Computed values

formula	space group	case	functional	result
W2Mo2Se3Te5	P3m1	-	rev-vdW-DF2	calculated largest eigenvalue gap in the neighborhood of the Fermi level 0.432 eV; calculated gap between the highest occupied and lowest unoccupied levels 0.432 eV
NbMo2CN2	P3m1	P(C) center, substitution level 1/4	rVV10	density of states within about 0.4 eV of the Fermi energy 0.356 states/eV per atom
nickel cobalt sulfide	I4_1/amd	v(Ni)^{0} center, supercell of 28 atoms	LDA	density of states within about 0.4 eV of the Fermi energy 0.582 states/eV per atom
ZrSiS	P4/nmm	neutral Zr vacancy, 24-atom cell	LDA	calculated gap between the highest occupied and lowest unoccupied levels 0.000 eV